DFT results

γ-TiH (P42/mmc), +2.4% biaxial strain in the (001) plane by TPSS => DOS within ~0.2 eV of EF 0.575 states/eV per atom, Fermi-surface average of vF 2.623 10⁵ m/s
GaAl₂B₂As₅ (Imm2), -3% [100] uniaxial strain by DFT (r2SCAN) => lowest zone-center optical phonon frequency (negative if imaginary) 71.53 1/cm
Sc₂InN₃ (Immm), biaxially strained by -2.4% in the (001) plane by RPBE => V/N 12 Å^3/atom
TaGaP (P6̄2m) by WC => DOS within ~0.2 eV of EF 0.461 states/eV per atom